LAK on r²SCAN geometries gives a Zn atom (neighbours O at 1.95, 1.98 and 2.05 Å; H at 1.57 Å; nearest metal Zn at 2.63 Å; 1.57 Å from the defect) at an O vacancy with one H 2.2 Å away (charge -1; as H on metal; the missing O was bonded to 4 Zn; the metals nearest to the vacant site are Zn at 1.6 Å, Zn at 1.6 Å, Zn at 1.9 Å, Zn at 2.3 Å and Zn at 3.4 Å) in a-InZnO (In:Zn = 1:5) (remark: such values missed their lab check; a learned potential made the glass; it may ionize in a larger cell; metals trap two of the electrons, and in HSE06 such forms are almost never as stable as charge +1) a quadrupole coupling C_Q of ⁶⁷Zn of 24.4 MHz and a field-gradient asymmetry η of 0.36. DFT-r2SCAN gives a Zn atom (bonded to 4 O at 1.89 to 2.03 Å) in amorphous In-Ga-Zn oxide (In:Ga:Zn = 2:1:3) (defect-free, quenched sample 5) (remark: such values missed their lab check; a learned potential made the glass) a quadrupole coupling C_Q of ⁶⁷Zn of -24.2 MHz and a field-gradient asymmetry η of 0.61. LAK on r²SCAN geometries gives a Zn atom (bonded to 4 O; to 5 O without the defect; 2.57 Å from the defect) at an O vacancy with one H 3.6 Å away (charge -1; as H on metal; the missing O was bonded to 2 In and 1 Zn; the metals nearest to the vacant site are In at 1.6 Å, In at 2.1 Å, In at 2.2 Å, Zn at 2.6 Å and Zn at 3.1 Å) in non-crystalline In–Ga–Zn oxide with [In]:[Ga]:[Zn] = 3:1:1 (remark: such values missed their lab check; a learned potential made the glass; it may ionize in a larger cell; metals trap two of the electrons, and in HSE06 such forms are almost never as stable as charge +1; the sign means little, as η is near 1) a quadrupole coupling C_Q of ⁶⁷Zn of -23.6 MHz. HSE06 on r²SCAN geometries gives a Zn atom (bonded to 4 O; 3.36 Å from the defect) at an O vacancy (charge 0; the missing O was bonded to 3 Ga; nearest metals Ga at 1.5 Å, Ga at 1.9 Å, Ga at 2.2 Å, Ga at 3.1 Å and Zn at 3.4 Å) in a-GaZnO (Ga:Zn = 2:1) (remark: such values missed their lab check; a learned potential made the glass; includes a lasting rearrangement of the glass) a quadrupole coupling C_Q of ⁶⁷Zn of 21.8 MHz. DFT-r2SCAN predicts that a Zn atom (neighbours O at 1.96, 1.99, 2.04 and 2.04 Å; nearest metal Ga at 2.66 Å; 2.51 Å from the defect) at interstitial H (charge +1; as a hydroxyl; nearest metals Ga at 2.3 Å, Ga at 2.4 Å, Zn at 2.5 Å, Zn at 2.6 Å and Ga at 3.1 Å) in non-crystalline In–Ga–Zn oxide with [In]:[Ga]:[Zn] = 1:4:1 (remark: such values missed their lab check; a learned potential made the glass) has a quadrupole coupling C_Q of ⁶⁷Zn of -9.9 MHz and a field-gradient asymmetry η of 0.61. DFT-r2SCAN gives a Zn atom (bonded to 4 O; to 5 O without the defect; 3.05 Å from the defect) at an O vacancy (charge +2; the missing O was bonded to 1 In, 2 Ga and 1 Zn; nearest metals Ga at 2.1 Å, Ga at 2.3 Å, In at 2.7 Å, Ga at 3.0 Å and Zn at 3.0 Å) in non-crystalline In–Ga–Zn oxide with [In]:[Ga]:[Zn] = 2:1:1 (remark: such values missed their lab check; a learned potential made the glass; includes a lasting rearrangement of the glass) a quadrupole coupling C_Q of ⁶⁷Zn of 28.5 MHz and a field-gradient asymmetry η of 0.42. LAK on r²SCAN geometries predicts that a Zn atom (bonded to 4 O; 3.61 Å from the defect) at interstitial H (charge +1; as a hydroxyl; nearest metals Zn at 2.4 Å, Zn at 2.4 Å, Zn at 2.6 Å, In at 2.6 Å and In at 2.9 Å) in a-InZnO (In:Zn = 1:3) (remark: such values missed their lab check; a learned potential made the glass) has a quadrupole coupling C_Q of ⁶⁷Zn of 23.8 MHz. HSE06 on r²SCAN geometries gives a Zn atom (bonded to 4 O; 2.01 Å from the defect) at an O vacancy (charge +2; the missing O was bonded to 4 Zn; nearest metals Zn at 2.0 Å, Zn at 2.1 Å, Zn at 2.3 Å, Zn at 2.5 Å and Zn at 3.5 Å) in a-InZnO (In:Zn = 1:2) (remark: such values missed their lab check; a learned potential made the glass; includes a lasting rearrangement of the glass) a quadrupole coupling C_Q of ⁶⁷Zn of 26.1 MHz. DFT-r2SCAN gives a Zn atom (bonded to 4 O; 2.81 Å from the defect) at interstitial H (charge -1; as a hydroxyl; nearest metals Zn at 2.4 Å, Zn at 2.4 Å, Zn at 2.5 Å, Zn at 2.8 Å and In at 2.9 Å) in non-crystalline In–Ga–Zn oxide with [In]:[Ga]:[Zn] = 1:1:2 (remark: such values missed their lab check; a learned potential made the glass; it may ionize in a larger cell; metals trap two of the electrons, and in HSE06 such forms are almost never as stable as charge +1; includes a lasting rearrangement of the glass; the sign means little, as η is near 1) a quadrupole coupling C_Q of ⁶⁷Zn of -11.4 MHz and a field-gradient asymmetry η of 0.95. HSE06 on r²SCAN geometries gives a Zn atom (bonded to 4 O; 2.49 Å from the defect) at interstitial H (charge +1; as a hydroxyl; nearest metals Zn at 2.4 Å, Zn at 2.5 Å, Zn at 2.5 Å, Zn at 2.6 Å and Zn at 2.6 Å) in a-GaZnO (Ga:Zn = 1:5) (remark: such values missed their lab check; a learned potential made the glass; the sign means little, as η is near 1) a quadrupole coupling C_Q of ⁶⁷Zn of -11.5 MHz. DFT-r2SCAN gives a Zn atom (bonded to 4 O at 1.91 to 1.97 Å) in non-crystalline In–Ga–Zn oxide with [In]:[Ga]:[Zn] = 1:2:1 (pristine, quenched model 6) (remark: such values missed their lab check; a learned potential made the glass; the sign means little, as η is near 1) a quadrupole coupling C_Q of ⁶⁷Zn of 15.2 MHz and a field-gradient asymmetry η of 0.95. DFT-r2SCAN predicts that a Zn atom (bonded to 5 O; 3.67 Å from the defect) at an O vacancy with one H 2.8 Å away (charge -1; as H on metal; the missing O was bonded to 2 Ga and 1 Zn; the metals nearest to the vacant site are Ga at 1.5 Å, Zn at 1.9 Å, Ga at 2.1 Å, Zn at 3.3 Å and Ga at 3.4 Å) in a-GaZnO (Ga:Zn = 1:1) (remark: such values missed their lab check; a learned potential made the glass; metals trap two of the electrons) has a quadrupole coupling C_Q of ⁶⁷Zn of 34.9 MHz and a field-gradient asymmetry η of 0.29. LAK on r²SCAN geometries predicts that a Zn atom (bonded to 4 O; 2.56 Å from the defect) at an O vacancy (charge +2; the missing O was bonded to 1 Ga and 2 Zn; nearest metals Zn at 2.3 Å, Zn at 2.6 Å, Ga at 2.9 Å, Zn at 3.1 Å and Zn at 3.1 Å) in a-GaZnO (Ga:Zn = 1:2) (remark: such values missed their lab check; a learned potential made the glass) has a quadrupole coupling C_Q of ⁶⁷Zn of 17.8 MHz. DFT-r2SCAN predicts that a Zn atom (bonded to 5 O; 3.78 Å from the defect) (the higher in coupling of 2 such) at an O vacancy with one H 2.8 Å away (charge -1; as H on metal; the missing O was bonded to 2 In, 1 Ga and 1 Zn; the metals nearest to the vacant site are In at 1.5 Å, In at 2.1 Å, Zn at 2.2 Å, Ga at 2.2 Å and Ga at 3.4 Å) in non-crystalline In–Ga–Zn oxide with [In]:[Ga]:[Zn] = 3:1:2 (remark: such values missed their lab check; a learned potential made the glass; metals trap two of the electrons, and in HSE06 such forms are almost never as stable as charge +1) has a quadrupole coupling C_Q of ⁶⁷Zn of -24.0 MHz and a field-gradient asymmetry η of 0.80. DFT-r2SCAN predicts that a Zn atom (bonded to 5 O; to 4 O without the defect; 2.51 Å from the defect) at interstitial H (charge +1; as a hydroxyl; nearest metals Zn at 2.4 Å, Zn at 2.5 Å, Zn at 2.5 Å, Zn at 2.7 Å and In at 3.2 Å) in amorphous In-Ga-Zn oxide (In:Ga:Zn = 1:1:4) (remark: such values missed their lab check; a learned potential made the glass; the sign means little, as η is near 1) has a quadrupole coupling C_Q of ⁶⁷Zn of 17.3 MHz and a field-gradient asymmetry η of 0.94. DFT-r2SCAN gives a Zn atom (bonded to 4 O at 1.92 to 2.06 Å) in a-InZnO (In:Zn = 5:1) (pristine, quenched model 6) (remark: such values missed their lab check; a learned potential made the glass) a quadrupole coupling C_Q of ⁶⁷Zn of -22.1 MHz and a field-gradient asymmetry η of 0.31.